Calculated properties

Rh₃LuB₂ (P6/mmm) by GGA-PBEsol (remark: without LO-TO splitting) => top optical phonon 625 cm⁻¹
BaPdZn3 (I4mm) by GGA-PBEsol (remark: without LO-TO splitting) => top optical phonon 166 cm⁻¹